Simulation summary

With LDA, we obtain for Sn2Ge2SSe3 (Pm) a directionally averaged hole effective mass (harmonic mean) of 0.343 mₑ, a G<sub>VRH</sub> of 24.28 GPa, an isotropic Young's modulus in the Voigt–Reuss–Hill (VRH) scheme of 60.56 GPa and a Poisson's ratio from the Hill-averaged bulk and shear moduli of 0.247. Calculations on ordered Cd<sub>0.5</sub>Mg<sub>0.5</sub>CS<sub>3</sub> (R-3) with PET-OMat-S (machine-learned potential) (remark: without LO-TO splitting) yield a maximum zone-center phonon frequency (no LO-TO splitting) of 877 1/cm. Calculations on BaPbHfZrO6 (Pmmm) (+2% uniaxial strain along [010], other dimensions held) with HSE06@PBE yield a theoretical E<sub>gap</sub> of 4.64 eV. With LDA, we obtain for LaYO3 (P-3m1) (+1.2% biaxial strain in the (0001) plane) a lowest Γ-point phonon frequency excluding acoustic modes (imaginary reported as negative) of 77.10 1/cm, an ε<sub>∞</sub> (isotropic average) of 4.774, a static refractive index n(0) averaged over directions of 2.185 and a birefringence n<sub>∥</sub> − n<sub>⊥</sub> relative to the optic axis of -0.005. Calculations on Ru<sub>8</sub>CuAl<sub>7</sub> (I4/mmm) with PET-OMat-S (machine-learned potential) yield a bulk modulus B<sub>0</sub> of 197 GPa. With PET-OMat-S+D3(BJ) (machine-learned potential), we obtain for 15R-ZnS (R3m) (+6.75% shear strain between [11-20] and [1-100]) a strain energy per atom of 8.963 meV per atom and a shear stress τ of 2.173 GPa. With PBE, we obtain for Sr<sub>2</sub>HfPbO<sub>6</sub> (P4/mmm) a mean atomic volume of 14.9 A^3/atom. Calculations on SrPtZn (Ima2) (-0.8% biaxial strain in the (001) plane) with PBE yield an electronic DOS in a window of about ±0.2 eV centered on the Fermi energy of 0.438 states/eV per atom, a strain energy per atom of 1.242 meV per atom and a half-trace of the in-plane stress tensor (compression negative) of -0.902 GPa.